Calculated properties

Compound & Space group & Case & Functional & Specific surface energy [J/m2] \\
\hline
rock-salt ZrN & Fm-3m & (001) surface, 6.8 Å film & r²SCAN & 1.55 \\